When gaseous Cu(NEtMe) is calculated with PBE0-D3(BJ), the d_Cu-N (central atom-ligand bond) is 1.815 Å, the q(Cu) of the central atom, IAO is 0.46 e and the net atomic charge of the central copper atom by Bader partitioning is 0.42 e.
We ran ωB97X-D3(BJ) on the gas-phase protolysis Cu(iPr-amd) + N2H4 → Cu(NH2NH) + HiPr-amd (HiPr-amd: N,N'-diisopropylacetamidine, iPr-amd: N,N'-diisopropylacetamidinate) and found that its new Cu–N bond length in the first product is 1.84 Å, its Mayer bond order of the new Cu-N bond in the first product is 1.08, its Hirshfeld atomic charge of copper in product 1 is 0.32 e, its interatomic distance R(H-N) of the newly created bond in the second product is 1.01 Å and its Mayer bond order between the newly bonded H and N atoms in the second product is 0.98.
When the gas-phase ligand exchange Cu(Me-amd) + Al(CH3)3 → Cu(CH3) + Al(Me-amd)(CH3)2 (Me-amd: N,N'-dimethylacetamidinate) is calculated with ωB97X-D3(BJ), the Cu–N interatomic distance for the bond that reacts in the first reactant is 2.03 Å, the Mayer bond order of the reacting Cu-N bond in the first reactant is 0.94, the Cu partial charge in the first reactant (Hirshfeld scheme) is 0.38 e, the Al–C bond length (reacting bond, second reactant) is 1.96 Å, the Mayer bond order (MBO) of the reactive Al–C bond in the second reactant is 1.05 and the q(Al) (Hirshfeld, second reactant) is 0.59 e.
We ran ωB97X-D3(BJ) on the gas-phase ligand exchange Cu(iPr-amd) + Al(CH3)2Cl → CuCl + Al(iPr-amd)(CH3)2 (iPr-amd: N,N'-diisopropylacetamidinate) and found that its Cu–N interatomic distance for the bond that reacts in the first reactant is 2.02 Å, its Mayer bond order of the reacting Cu-N bond in the first reactant is 0.97, its Cu partial charge in the first reactant (Hirshfeld scheme) is 0.36 e, its Al–Cl bond length (reacting bond, second reactant) is 2.11 Å, its Mayer bond order (MBO) of the reactive Al–Cl bond in the second reactant is 1.14 and its q(Al) (Hirshfeld, second reactant) is 0.58 e.
When gaseous Cu(NH2)(acac)⁺ (singlet, cation of: (acetylacetonato)(amido)copper) is calculated with ωB97X-D3(BJ) (remark: a ground state's spin is unsure), the d(Cu–N) is 1.914 Å, the shortest central atom–ligand distance d(Cu–O) is 1.803 Å, the center-to-ligand d_max(Cu–O) is 1.848 Å, the smallest N–Cu–O valence angle is 107 °, the maximum N–Cu–O valence angle is 154 ° and the O-Cu-O bond angle is 99 °.
When the gas-phase ligand exchange Cu(Me-amd) + SiH3N(CH3)2 → Cu(N(CH3)2) + SiH3N(C(CH3)(NCH3))(CH3) (Me-amd: N,N'-dimethylacetamidinate) is calculated with ωB97X-D3(BJ), the Cu–N interatomic distance for the bond that reacts in the first reactant is 2.03 Å, the Mayer bond order of the reacting Cu-N bond in the first reactant is 0.94, the Cu partial charge in the first reactant (Hirshfeld scheme) is 0.38 e, the Si–N bond length (reacting bond, second reactant) is 1.72 Å, the Mayer bond order (MBO) of the reactive Si–N bond in the second reactant is 1.11 and the q(Si) (Hirshfeld, second reactant) is 0.34 e.
When the transition state of the gas-phase ligand exchange Cu(iPr-amd) + Al(CH3)3 → Cu(CH3) + Al(iPr-amd)(CH3)2 (singlet path, step 2 of 2; iPr-amd: N,N'-diisopropylacetamidinate) is calculated with ωB97X-D3(BJ), the d(Cu–N) for the bond broken by the reaction is 2.75 Å, the MBO of the Cu–N bond that breaks in the reaction is 0.03, the d(Al–C) for the bond broken by the reaction is 2.41 Å, the MBO of the Al–C bond that breaks in the reaction is 0.41, the distance between the Cu and C atoms that become bonded in the reaction is 2.01 Å and the Mayer bond order (MBO) of the Cu–C bond created during the reaction is 0.73.
When an intermediate of the gas-phase ligand exchange Cu(Me-amd) + AlCl3 → CuCl + Al(Me-amd)Cl2 (singlet, with both the old and the new bonds; Me-amd: N,N'-dimethylacetamidinate) is calculated with ωB97X-D3(BJ), the d(Cu–N) for the bond broken by the reaction is 1.91 Å, the MBO of the Cu–N bond that breaks in the reaction is 0.62, the d(Al–Cl) for the bond broken by the reaction is 2.26 Å, the MBO of the Al–Cl bond that breaks in the reaction is 0.71, the distance between the Cu and Cl atoms that become bonded in the reaction is 2.21 Å and the Mayer bond order (MBO) of the Cu–Cl bond created during the reaction is 0.60.